Within DFT (PBEsol), Rb2CaF2I2 in I4/mmm is found to have a harmonic mean of the directional hole effective masses of 0.923 m₀, a polycrystalline shear modulus in the Voigt-Reuss-Hill approximation of 13.05 GPa, an E_VRH of 32.30 GPa, a single-crystal elastic constant C11 of 48.34 GPa and a single-crystal elastic constant C12 of 27.44 GPa.
CaO6V2 in C2/m, #12 (under uniaxial strain of -1.5% in the [010] direction) was studied in MS0 (remark: doubtful), where its harmonic mean of the directional hole effective masses equals 3.983 m₀.
Within rev-vdW-DF2, BiSeI in P21/m (+1% biaxial strain in the (100) plane) is found to have a harmonic mean of the directional hole effective masses of 0.868 m₀, an E_strain of 0.812 meV atom⁻¹ and a mean in-plane stress (negative in compression) of 0.366 GPa.
Within DFT (PBEsol), CaCu4O4Sr in I-4m2, #119 ([100]–[001] shear strain: +4.5%) is found to have a harmonic mean of the directional hole effective masses of 0.589 m₀, an E_strain of 2.182 meV atom⁻¹ and a tangential stress of 1.152 GPa.